First-principles data

O diffusion into the Co/Si-terminated CoSi2(110) surface, θ_O = 4.9 nm⁻² (4 atoms/cell), least-bound adatom, IS: lowest on-surface minimum, FS: lowest subsurface minimum at depth ≤ 2.15 Å, rest of the adlayer still adsorbed | BEEF-vdW on rescaled rev-vdW-DF2 geometries (remark: not checked against measurements) | overall barrier (without zero-point energy) 2.93 eV
amorphous InGaZnO_x (In/Ga/Zn molar ratio 1/1/2), H on metal at interstitial H (charge -1) | LAK on r2SCAN geometries (remark: such values missed their lab check, which had only other elements; a learned potential made the glass; some sites include a lasting rearrangement of the glass; most sites probably have a lower form) | size of the quadrupole coupling C_Q of ²H (mean over the 10 sites where it's bonded to 1 In and 1 Zn) 0.064 MHz | size of the quadrupole coupling C_Q of ²H (mean over the 7 sites where it's bonded to 2 Zn) 0.046 MHz